At the level of a mean-field microkinetic model on RPBE//rev-vdW-DF2 (worse than guessing on published processes), the thermal CoSi2 ALD cycle Co(iPr-DAD)2/purge/SiH2Cl2/purge on Co/Si-terminated CoSi2(110) (doses: 10 Pa for 2 s then 100 Pa for 10 s, with 5 s purges, iPr-dad: 1,4-diisopropyl-1,4-diazabutadiene) (remark: this model missed its lab check; the model has no sink for the precursor's carbon, so any that stays limits growth; some by-products' volatility is assumed; saturation is unsure, as dense layers rebuild the surface; no growth of CoSi2; that may be false, as this functional puts deposition too far uphill) shows a net Co growth per cycle (400 °C) of 0.00 atoms/nm² and a net Si growth per cycle (400 °C) of 0.00 atoms/nm². At the level of a mean-field microkinetic model on RPBE//rev-vdW-DF2 (worse than guessing on published processes), plasma-free ALD of Co on Co(0001) from Co(C5H5)2 with sequential O2 and NH3 pulses (doses: 10 Pa for 2 s then 100 Pa for 10 s then 100 Pa for 10 s, with 5 s purges) (remark: this model missed its lab check; the model has no sink for the precursor's carbon, so any that stays limits growth; no growth of Co, with solid Co3O4 favoured; that may be false, as this functional puts deposition too far uphill) shows a net Co growth per cycle (100 °C) of 0.00 atoms/nm², a net Co growth per cycle (200 °C) of 0.00 atoms/nm², a net Co growth per cycle (300 °C) of 0.00 atoms/nm² and a net Co growth per cycle (400 °C) of 0.00 atoms/nm². At the level of a mean-field microkinetic model on optB88-vdW//rev-vdW-DF2 (worse than guessing on published processes), thermal ALD of CoAl on Al/Co-terminated CoAl(110) from Co(iPr-dad)2, then Al(N(CH3)2)3, then H2 (doses: 10 Pa for 2 s then 100 Pa for 10 s then 100 Pa for 10 s, with 5 s purges, iPr-dad: 1,4-diisopropyl-1,4-diazabutadiene) (remark: this model missed its lab check; the model has no sink for the precursor's carbon, so any that stays limits growth; self-limited growth, off the film's composition) shows a net Co growth per cycle (400 °C) of 0.82 atoms/nm².